Calculated properties

At the GGA-PBEsol level, Rh5Fe4Mg (P4/mmm) (remark: without LO-TO splitting) shows a maximum zone-center phonon frequency (no LO-TO splitting) of 315 cm-1.
According to r²SCAN, carbon-site silicon in RbC2O2 (P-1) (substituted fraction x = 1/12) has a substitutional energy of 0.08 eV.
At the HISS+SOC level, the (010) surface of La3Al4Ge2 (C2/m) (4.3 Å film) shows a vacuum work function of 3.08 eV.
According to HISS, WMgCa2N4 (Pmn21) has an electron effective mass of 1.25 m_0.
According to r²SCAN, a neutral C vacancy in Ti5NbCN5 (P3m1) (48-atom cell) has a density of states N(E) averaged over approximately E_F ± 0.4 eV of 0.384 states/eV per atom.
According to r²SCAN, a neutral oxygen interstitial in TlLi3 (Fm-3m) (Li-rich case, periodic cell with 32 atoms) has a formation energy of -3.63 eV.
According to r²SCAN, an ultrathin sheet of CuNiS4 (C2/c) (1 ML) (remark: doubtful: the average over energy may be far from the value at the Fermi level itself, and can even change the other way) has a density of states N(E) averaged over approximately E_F ± 0.2 eV of 0.510 states/eV per atom.
According to HSE, a (001) film of Au2Cu3Al2 (about 13 Å thick (on the ordered crystal's own axes), with Ga for the outermost Al) has a density of states N(E) averaged over approximately E_F ± 0.2 eV of 0.310 states/eV per atom.
According to GGA-PBEsol, a neutral missing silver atom (6-fold site) in Ag5Sr (F-43m) (Ag-rich case, periodic cell with 24 atoms) has a formation energy of 0.66 eV.
At the HSE level, phosphorus-site silicon in MgNa3HP2O8 (P-1) (substituted fraction x = 1/6) shows a cell length a of 5.164 angstrom, a lattice constant b of 5.238 angstrom, a lattice parameter c of 6.873 angstrom, an average bond length at the dopant site (4 nearest neighbors) of 1.621 angstrom and a per-atom volume change ΔV/V_0 of 1.294 %.
At the HSE12s level, Zn2MgSrGe2(11-20) (P-3m1) (6.4 Å slab) shows a density of states N(E) averaged over approximately E_F ± 0.2 eV of 0.398 states/eV per atom.
At the GGA-PBEsol level, a neutral Mo vacancy (next to 12 Fe, 3 Mo and 1 Sc) in ScMo3Fe8 (P3m1) (36-atom cell) (remark: doubtful) shows a density of states N(E) averaged over approximately E_F ± 0.4 eV of 1.317 states/eV per atom, a spin polarisation near the Fermi level of -3.09 %, a total spin magnetic moment of the cell of 13.92 μ_B and a maximum local spin moment of 1.286 μ_B.
At the GGA-PBEsol level, a neutral missing phosphorus atom (4-fold site) in Cu2BaP2 (P4/nmm) (30-atom supercell, elemental reference states) shows a formation energy of 0.67 eV.
According to HSE, platinum-site silver in moncheite (PtTe2) (substituted fraction x = 1/9) has a substitutional energy of 1.78 eV.
At the evGW0@r2SCAN level, CoTeBr (Cm) shows a calculated largest energy gap near the Fermi level of 1.732 eV and a calculated HOMO-LUMO energy gap ΔE_HL of 1.732 eV.
According to GGA-PBEsol, In6Co4Ca(001) (I-42m) (14.3 Å slab) has a vacuum work function of 4.30 eV.
According to HSE, Al6P5Sb(100) (C2) (5.9 Å slab) has a calculated E_gap of 0.72 eV.
At the r²SCAN level, a neutral hydrogen interstitial in AlGaAu2Ba (I-4m2) (supercell of 25 atoms) shows a density of states N(E) averaged over approximately E_F ± 0.4 eV of 0.458 states/eV per atom.
At the r2SCAN+SOC level, Al3Ag(110) (P4/nmm) (8.1 Å slab) (remark: doubtful: it includes the strain energy of another functional's geometry) shows a specific surface energy of 1.05 J m⁻².
At the r²SCAN level, oxygen-site sulfur (2-fold site) in Rh2PtCdO6 (Cmmm) (substituted fraction x = 1/24) shows a density of states N(E) averaged over approximately E_F ± 0.4 eV of 0.584 states/eV per atom.
At the B1WC level, CdPb4Se2Te3 (Cm) shows a calculated E_gap of 0.99 eV.
At the r²SCAN level, Sn4Ni3(10-11) (R-3m) (10.5 Å slab) shows a ⟨d_NN⟩ of 2.556 angstrom, a film thickness (nucleus to nucleus) of 8.953 angstrom and a shortest nearest-neighbor distance of 2.503 angstrom.
According to r2SCAN+rVV10, AlIn2AsSb2(100) (I-4m2) (6.6 Å slab) has an ionization potential of 4.91 eV.
According to rVV10, Sn2ZnY(100) (P4/nmm) (8.6 Å slab) (remark: doubtful: it includes the strain energy of another functional's geometry) has a specific surface energy of 0.96 J m⁻².